## CsKIn2Sb8 (space group Pmn2_1, orthorhombic)
r2SCAN+rVV10 results
bulk modulus K: 24 GPa

## SrMgH4 (space group Cmc21)
r2SCAN+rVV10 results
bulk modulus K: 42 GPa

## MgGa2Ge2As2 (space group R-3m, rhombohedral)
r2SCAN+rVV10 results
bulk modulus K: 70 GPa

## ordered GeTe0.75Se0.25 (space group R3m, rhombohedral)
r2SCAN+rVV10 results
bulk modulus K: 37 GPa

## rock salt CdTe
r2SCAN+rVV10 results
bulk modulus K: 57 GPa
measured: bulk modulus 68.7 GPa (6-coordinate, high-pressure phase)

## Na2Ag4PbBr4Cl4 (space group I4/mmm, tetragonal)
r2SCAN+rVV10 results
bulk modulus K: 34 GPa

## ordered GaSb0.5As0.5 (space group Pmn2_1, orthorhombic)
r2SCAN+rVV10 results
bulk modulus K: 63 GPa

## Ti4V4Fe15Si9 (space group R3m)
r2SCAN results
bulk modulus K: 258 GPa

## ordered Mg0.25Zn0.75O (space group P3m1, trigonal)
r2SCAN results
bulk modulus K: 143 GPa

## NaPrP2S6 (space group P21/c)
r2SCAN results
bulk modulus K: 29 GPa

## MgTe (space group R-3m, rhombohedral)
r2SCAN results
bulk modulus K: 50 GPa

## CaMgAg5 (space group I-4m2)
r2SCAN results
bulk modulus K: 72 GPa

## ScMnNi2 (space group P4/mmm, tetragonal)
r2SCAN results
bulk modulus K: 127 GPa

## RbNiO2 (space group Cmcm, orthorhombic)
PBEsol results
bulk modulus K: 37 GPa

## Mn16Ge3SbTe8 (space group Cm, monoclinic)
r2SCAN results
bulk modulus K: 18 GPa

## TiVO2 (space group Pbcm, orthorhombic)
r2SCAN+U results
bulk modulus K: 162 GPa

## Ca2CrNbO6 (space group P2_1/c, monoclinic)
r2SCAN+U results
bulk modulus K: 182 GPa

## TiMoN2 (space group Pmmn, orthorhombic)
r2SCAN results
bulk modulus K: 331 GPa

## ErNi6Si4 (space group P-6m2, hexagonal)
r2SCAN results
bulk modulus K: 189 GPa

## Sr2HfTa3O7 (space group I4mm, tetragonal)
r2SCAN results
bulk modulus K: 177 GPa

## BeCo2O4 (space group Fd-3m, cubic)
r2SCAN results
bulk modulus K: 247 GPa

## SrCaCo2N2 (space group Pmmm, orthorhombic)
r2SCAN results
bulk modulus K: 97 GPa

## Rh3Sn2Sb (space group P-62m, hexagonal)
r2SCAN results
bulk modulus K: 141 GPa

## Ba3AlSb3 (space group Cmce, orthorhombic)
r2SCAN+rVV10 results
bulk modulus K: 35 GPa